Simulation summary

[r²SCAN] YAlGeO5 (space group No. 55): donor level depth EC − ED (hydrogenic model) = 72.2 meV, effective donor Bohr radius aD = 8.7 Å, static permittivity εs in the screened Coulomb potential of a point charge = 11.4
[r2SCAN+rVV10] Mg3CdSe4 (space group P-43m): donor level depth EC − ED (hydrogenic model) = 55.0 meV, effective donor Bohr radius aD = 18.1 Å, static permittivity εs in the screened Coulomb potential of a point charge = 7.3
[r²SCAN] RbSm2CuSe4 (space group No. 63): donor level depth EC − ED (hydrogenic model) = 62.7 meV, effective donor Bohr radius aD = 7.8 Å, static permittivity εs in the screened Coulomb potential of a point charge = 14.9
[r²SCAN] AgCd2GaS4 (space group No. 31): donor level depth EC − ED (hydrogenic model) = 31.2 meV, effective donor Bohr radius aD = 25.8 Å, static permittivity εs in the screened Coulomb potential of a point charge = 8.9
[r²SCAN] chalcopyrite AGS: donor level depth EC − ED (hydrogenic model) = 32.0 meV, effective donor Bohr radius aD = 24.9 Å, static permittivity εs in the screened Coulomb potential of a point charge = 9.0
[r²SCAN] Mg2CdZn2S5 (space group No. 1): donor level depth EC − ED (hydrogenic model) = 62.8 meV, effective donor Bohr radius aD = 15.0 Å, static permittivity εs in the screened Coulomb potential of a point charge = 7.7
[r2SCAN+rVV10] tetragonal dizinc titanate: donor level depth EC − ED (hydrogenic model) = 103.9 meV, effective donor Bohr radius aD = 3.4 Å, static permittivity εs in the screened Coulomb potential of a point charge = 21.3
[r²SCAN] Sr2ZnS3 (space group Pnma): donor level depth EC − ED (hydrogenic model) = 66.1 meV, effective donor Bohr radius aD = 9.2 Å, static permittivity εs in the screened Coulomb potential of a point charge = 11.9
[r²SCAN] Ca3BN3 (space group No. 123): donor level depth EC − ED (hydrogenic model) = 28.7 meV, effective donor Bohr radius aD = 15.8 Å, static permittivity εs in the screened Coulomb potential of a point charge = 15.7
[r2SCAN+rVV10] sodium bismuth disulfide (space group No. 166): donor level depth EC − ED (hydrogenic model) = 6.0 meV, effective donor Bohr radius aD = 34.6 Å, static permittivity εs in the screened Coulomb potential of a point charge = 36.7
[r²SCAN] MgHfN2 (space group No. 166): donor level depth EC − ED (hydrogenic model) = 4.3 meV, effective donor Bohr radius aD = 41.1 Å, static permittivity εs in the screened Coulomb potential of a point charge = 40.7
[LDA] Mg2HgS3 (space group No. 43): donor level depth EC − ED (hydrogenic model) = 38.6 meV, effective donor Bohr radius aD = 20.4 Å, static permittivity εs in the screened Coulomb potential of a point charge = 9.2
[r²SCAN] cubic K2Sn2O3: donor level depth EC − ED (hydrogenic model) = 242.1 meV, effective donor Bohr radius aD = 3.4 Å, static permittivity εs in the screened Coulomb potential of a point charge = 8.8
[r2SCAN+rVV10] Na2InAlTe4 (space group No. 82): donor level depth EC − ED (hydrogenic model) = 55.6 meV, effective donor Bohr radius aD = 15.5 Å, static permittivity εs in the screened Coulomb potential of a point charge = 8.4
[r2SCAN+rVV10] Mg3Te2Se (space group Cc): donor level depth EC − ED (hydrogenic model) = 58.7 meV, effective donor Bohr radius aD = 17.2 Å, static permittivity εs in the screened Coulomb potential of a point charge = 7.1
[r²SCAN] BaAlO(BO3) (space group No. 14): donor level depth EC − ED (hydrogenic model) = 102.2 meV, effective donor Bohr radius aD = 7.3 Å, static permittivity εs in the screened Coulomb potential of a point charge = 10.4